Simulation summary

crystal, symmetry, case, method, remark, result
beta-gallium(III) oxide, -, "diffusion of the C_O-V_O complex, path: the lowest for long-range travel along one line, charge 0", r²SCAN, a rival form or path lies close; not checked against measurements, migration barrier at a hydrostatic volume change of -1.5% 2.611 eV; migration barrier at a hydrostatic volume change of +1.5% 2.921 eV; migration barrier at -2% biaxial strain in the (001) plane 2.066 eV; migration barrier at +2% biaxial strain in the (001) plane 3.487 eV; migration barrier at -1% strain under uniaxial stress along [100] 2.480 eV; migration barrier at +1% strain under uniaxial stress along [100] 3.064 eV
the reaction MoOCl4* + SiH3* → MoOCl3* + SiH3Cl* on Si-terminated Mo5Si3(110), -, -, rev-vdW-DF2, further bonds break past the saddle, Mo-Cl distance in the transition state (breaking bond) 3.54 Å; Cl-Si distance in the transition state (forming bond) 2.57 Å; magnitude of the transition state's imaginary frequency (rigid slab) 48 cm-1; net Bader charge on the adsorbate in the transition state -2.33 e; zero-point correction to the forward barrier -0.01 eV
an isolated pair of neutral Ne and Ag atoms, -, "lowest electronic state found, the interaction energy over the bare nuclei's repulsion", scalar-relativistic r2SCAN, not checked against measurements, screening function (1.8 Å apart) 0.000611; screening function (2 Å apart) 0.000299; screening function (2.2 Å apart) 0.000148; screening function (2.4 Å apart) 7.3e-05; screening function (2.6 Å apart) 3.45e-05; screening function (2.8 Å apart) 1.47e-05
"Ru(0001), with a quarter layer of O in hcp hollows (2×2)", -, "C atom (bonded to H, N and C; one of 2 alike) of intact adsorbed pyridine, coverage 0.99 per nm²", RPBE ΔSCF on r2SCAN+rVV10 geometries, not checked against measurements, "core-level C 1s binding-energy shift (relative to C bonded to H, N and C in gaseous pyridine, after adding the adsorbate-free surface's work function) -1.28 eV"
"otherwise hydrogen-covered Si0.5Ge0.5(001)-(2×1) surface, epitaxially strained to the Si lattice parameter (−2.0%)", -, "reaction SiH2Cl2(g) → SiH2Cl* + Cl* (dissociative adsorption) at the two atoms of one dimer (bare Si and bare Si), 2.36 nm² supercell", transition-state theory on RPBE//r2SCAN+rVV10, r2SCAN+rVV10 missed its lab check on barriers; one random arrangement of the alloy, "log10 of the rate of crossing the barrier in s⁻¹ (from the gas at 1 Torr, per free site, 400 °C) -1.4; log10 of the rate of crossing the barrier in s⁻¹ (from the gas at 1 Torr, per free site, 600 °C) -0.7; log10 of the rate of crossing the barrier in s⁻¹ (from the gas at 1 Torr, per free site, 800 °C) -0.3; log10 of the rate of crossing the barrier in s⁻¹ (from the gas at 1 Torr, per free site, 1000 °C) 0.1"
LiZrSe2, P-3m1, r2SCAN structure, r2SCAN+SOC + Boltzmann transport with a constant mean free path, the same calculation in r2SCAN missed its lab check; the lattice has imaginary phonons at 295 K in one or more functionals; so anisotropic that a polycrystal's value can lie far from the mean, apparent carrier density from the size of the mean Hall coefficient at 295 K 2.29 ×10²² cm⁻³; Hall mobility at 295 K per nm of mean free path 1.54 cm²/(V s)
non-crystalline InGaZnO4, -, "Zn atom (bonded to 4 O; to 5 O without the defect; 2.30 Å from the defect) at interstitial H (charge +1; as a hydroxyl; nearest metals Zn at 2.3 Å, Zn at 2.4 Å, Zn at 2.5 Å, In at 2.5 Å and In at 2.7 Å)", HSE06 on r2SCAN geometries, such values missed their lab check; a learned potential made the glass, quadrupole coupling C_Q of ⁶⁷Zn -21.9 MHz
4H-SiC, P63mc, "N on C's site next to interstitial F, 4H polytype, charge +1, spin 1/2, on the quasi-cubic site of C, about Cs symmetry, nucleus: Si with 4 C at 1.87 to 1.91 Å, 2.44 Å from the atom with the most spin", HSE06, this charge is never the stable one, net spin on the atom (in its Voronoi cell) 0.000 electrons; net s spin on the atom (in its PAW sphere) 0.002 electrons; net p spin on the atom (in its PAW sphere) -0.004 electrons; net d spin on the atom (in its PAW sphere) 0.002 electrons
homogeneous gas-phase protolytic reaction between SiF4 and N2H4 producing SiF3NHNH2 and HF, -, -, ωB97X-D3(BJ), -, Si-N distance (new bond in the first product) 1.68 Å; Si-N Mayer bond order (new bond in the first product) 1.27; Hirshfeld charge on the Si in the first product 0.60 e; H-F distance (new bond in the second product) 0.93 Å; H-F Mayer bond order (new bond in the second product) 0.97
"amorphous multicomponent oxide with In, Ga and Zn cations in a mole ratio of 10:1:1", -, "In atom (bonded to 5 O at 2.06 to 2.17 Å), quenched, defect-free, sample ID 1", r²SCAN, "such values missed their lab check, which had only other elements; a learned potential made the glass", quadrupole coupling C_Q of ¹¹⁵In -150 MHz; field-gradient asymmetry η 0.61
a-HfO2 with an OH site density of 6.7 sites/nm², -, "reaction Hf(NEtMe)4 → HfC12H32N4(H)* (in which the surface's O-H bond parts, with what it took from the surface in brackets; Hf(NEtMe)4 = tetrakis(ethylmethylamido)hafnium) at a full inhibitor layer of bis(dimethylamino)dimethylsilane (bound by SiMe2(NMe2)2 + H* → SiC4H12N* + C2H7N; 1.7 per nm²), less one molecule per cell,, surface cell area 1.19 nm²", rev-vdW-DF2//r2SCAN+rVV10, not checked against measurements; one patch of a glass that a learned potential made, "transition-state energy (relative to the separated reactants) -1.20 eV; shift of the transition-state energy by the inhibitor (inhibited less uninhibited surface, each at its best site) 0.03 eV"
CHC adlayer on Si-terminated C54-TiSi2(111), -, supercell area of 1.36 nm², RPBE//rev-vdW-DF2, "not checked against measurements; the surface itself rearranges; a forced packing, past saturation", "mean formation energy per adsorbate (12.5 per nm², against CH4(g) and H2(g)) 4.44 eV"
fluorine-passivated α-Al2O3(0001) with 15.3 fluorine atoms per nm², -, "ligand transfer F* + SiCl4 → Cl* + SiFCl3, which hands Cl to a top Al atom (originally bonded to 3 O and 3 F; already with 1 Cl in place of as many F), 1.37 nm² supercell", HSE06-D3(BJ)//r2SCAN+rVV10, not checked against measurements; a surface atom is also pulled from its site; the product has a lower form, reaction energy (from the separated reactants to the separated products) 1.95 eV; desorption energy of the gaseous product 0.49 eV
hexagonal pentatitanium trisilicide, -, geometry optimized at the r²SCAN level, HSE06, -, mean Fermi velocity 3.89 ×10⁵ m/s
"methylated amorphous SiO2 (a model of SiOCH), with 2.8 Si-CH3 and 1.4 OH per nm²", -, "reaction O-H* + Ru(acac)3 → O-Ru(acac)2* + Hacac (Ru(acac)3 = tris(acetylacetonato)ruthenium) at a full inhibitor layer of (dimethylamino)trimethylsilane (bound by SiMe3(NMe2) + H* → SiC3H9* + C2H7N; 0.7 per nm²), 1.45 nm² cell, gas at 10 Pa", transition-state theory on r2SCAN+rVV10, not checked against measurements; one patch of a glass that a learned potential made; the separated products may be too high; the slab may have a lower form; with estimated vibrations, Arrhenius activation energy of desorption of the gaseous product (250 °C) 0.72 eV; log10 of the prefactor of desorption of the gaseous product in s⁻¹ (250 °C) 18.0; log10 of the rate constant of desorption of the gaseous product in s⁻¹ (250 °C) 11.1
Rh adatom bearing a cyclic C(CHCH3)CHCHCHCH ligand on Rh(111), -, -, rev-vdW-DF2, -, shortest bond from adsorbate Rh to surface Rh 2.47 Å; shortest bond from adsorbate C to surface Rh 2.11 Å; longest Rh-C bond length within the adsorbate 2.35 Å; Rh-H bond length within the adsorbate 1.91 Å; C-H bond length within the adsorbate 1.17 Å; longest C-C bond length within the adsorbate 1.51 Å
Co(0001) (clean) vs. a-SiO2 (4.1 OH nm⁻²), -, "initial uptake of MoCl5 with no inhibitor, precursor partial pressure 10 Pa", transition-state theory on optB88-vdW//r2SCAN+rVV10 (no better than guessing on published processes), "r2SCAN+rVV10 missed its lab check on sticking probabilities; first steps on ideal surfaces, not a film's selectivity; one patch of a glass that a learned potential made; the slab has a lower form; this approach missed its lab check on selectivity; uptake on Co(0001) may be too high; uptake on SiO2 may be too low", log10 of the uptake rate on Co(0001) over that on SiO2 (250 °C) 0.0; log10 of the uptake rate on Co(0001) over that on SiO2 (400 °C) 0.4; log10 of the uptake rate on Co(0001) over that on SiO2 (550 °C) 1.0
"B and Gd co-doped wurtzite AlN (4.17% and 4.17% of cation sites, respectively)", -, "fully relaxed, single Al44B2Gd2N48 SQS", HSE06, -, longitudinal sound speed along c at open circuit 10.39 km/s
"B–F pair (neutral atoms, isolated)", -, lowest-energy electronic solution found, scalar-relativistic r2SCAN, -, highest occupied orbital energy (0.25 Å apart) -3.61 eV; highest occupied orbital energy (0.3 Å apart) -3.55 eV; highest occupied orbital energy (0.35 Å apart) -3.45 eV; highest occupied orbital energy (0.4 Å apart) -2.58 eV; highest occupied orbital energy (0.45 Å apart) -3.26 eV; highest occupied orbital energy (0.5 Å apart) -5.46 eV
SiH3NSiH2⁻ + H dissociation channel of electron attachment to an isolated NSi2H6 molecule, -, parent molecule: disilylaminyl radical, PBE0-D3(BJ)//ωB97X-D3(BJ), not checked against measurements, thermochemical threshold energy at 0 K 0.64 eV
zinc-blende gallium(III) phosphide, "F-43m, no. 216", "substitutional W impurity at the Ga site, q = +1, spin state 2S = 2", PBEsol, "from a small supercell, whose images affect the defect strongly", on-site force constant of W (in any direction) 20.2 eV/Å²
vapor-phase ligand metathesis of SiHCl3 with AlH(CH3)2 giving SiH2Cl2 and Al(CH3)2Cl, -, -, ωB97X-D3(BJ), -, Si-H distance (new bond in the first product) 1.47 Å; Si-H Mayer bond order (new bond in the first product) 0.94; Hirshfeld charge on the Si in the first product 0.35 e; Al-Cl distance (new bond in the second product) 2.11 Å; Al-Cl Mayer bond order (new bond in the second product) 1.14; Hirshfeld charge on the Al in the second product 0.58 e
a bilayer of WSSe (S-W-Se from the bottom) with its upper layer shifted 5/12 of the cell's long diagonal from AbA AcA stacking, -, "sites lettered from the bottom, anions in capitals, AbA BaB is at 1/3", r2SCAN+rVV10, not checked against measurements, energy relative to AbA BaB stacking 9.95 meV per unit cell; interlayer spacing between the facing atomic planes 3.262 Å; electrostatic potential step (vacuum above minus below) 1369.3 mV
β-Si3N4(0001) surface terminated with 6.0 NH2 and 6.0 NH per nm², -, "band of the rock of CH3 bonded to Si (2 modes per cell) at the reacting site after the step N-H* + SiMe2(NMe2)2 → N-SiMe(NMe2)2* + CH4, 1.5 nm² surface cell", r2SCAN+rVV10, the product may have lower forms, share of the named motion in the band 57 %
bare MgO(100), -, "surface Mg atom (bonded to 5 O, and to O of the adsorbate; 0.1 Å above the adsorbate-free surface's top heavy atom; one of 2 alike) beside intact adsorbed MoO2Cl2, coverage 0.71 per nm²", HSE06 ΔSCF on r2SCAN+rVV10 geometries, "its lab check passed, but had no case like this; a bond of the surface opens", core-level Mg 2p3/2 binding-energy shift (relative to the substrate's own line) 0.75 eV
reaction 2 Mo(s) + B2H6(g) → 2 MoB(s) + 3 H2(g), -, -, rev-vdW-DF2, not checked against measurements, electronic reaction energy -2.15 eV; reaction free energy with each gas at 1 bar (200 °C) -3.48 eV; reaction free energy with each gas at 1 bar (300 °C) -3.68 eV; reaction free energy with each gas at 1 bar (400 °C) -3.89 eV
CH3N(C)CH2CN(CH)CH3* → CH3N(C)CH2CNCH3* + CH* on Ni(111), -, -, harmonic transition-state theory on r2SCAN+rVV10//rev-vdW-DF2, the same calculation in rev-vdW-DF2 missed its lab check on barriers, "log10 of the forward rate constant in s⁻¹ (200 °C) 7.1; log10 of the forward rate constant in s⁻¹ (300 °C) 8.1; log10 of the forward rate constant in s⁻¹ (400 °C) 8.7; log10 of the backward rate constant in s⁻¹ (300 °C, per site at unit coverages) 0.4"
pristine tungsten (110) substrate, -, "surface W atom (bonded to 10 W, and to Al of the adsorbate; level with the adsorbate-free surface's top heavy atom; W-W 2.69 to 3.19 Å, W-adsorbate Al 3.19 Å) beside the adsorbed product of the step AlMe3 → AlMe2* + Me*, surface concentration Γ = 0.88 nm⁻²", r2SCAN on r2SCAN+rVV10 geometries, the product may have lower forms, "Bader charge of W (ground state) -0.03 e; Bader charge of W (with the core hole, counting its charge) -0.62 e"
symmetric tilt grain boundary on the (107) plane about the [010] axis in MoSi2 (C11b structure), -, -, RPBE, not checked against measurements, grain boundary energy 1.923 J/m²
amorphous Ga-Zn mixed oxide with a molar Ga-to-Zn ratio of 1:2, -, "H atom (nearest O at 0.977 and 2.46 Å; its O has Ga at 1.91 Å (which has 4 O), Zn at 1.99 Å (4 O), Zn at 2.46 Å (5 O)) at interstitial H (charge 0; as a hydroxyl; nearest metals Ga at 2.4 Å, Zn at 2.5 Å, Ga at 2.6 Å, Zn at 2.7 Å and Zn at 2.8 Å)", HSE06 on r2SCAN geometries, a learned potential made the glass; this form is never the stable one in HSE06, net s spin on the atom (in its PAW sphere) -0.002 electrons
ordered Ge0.25Si0.75, "P-4m2, no. 115", "W interstitial defect, ordered structure, atoms exchanged with the bulk elements", rev-vdW-DF2 with HSE06 band edges, a lower state may be missing; not checked against measurements, formation energy with Fermi level in mid gap 3.50 eV; most stable charge with Fermi level in mid gap 0.00 e
"1.56 at.% Ga-substituted Ge (Fd-3m, impurity density 6.8×10²⁰ cm⁻³)", -, "periodically repeated neutral dopants, lattice constants fixed at the undoped r2SCAN values, no SOC, L-point conduction band edge", LAK on r2SCAN geometries, the same calculation in HSE06 missed its lab check, rise of the absorption edge 0.550 eV; optical effective mass of the holes 0.296 m_e; unscreened plasma energy 1.78 eV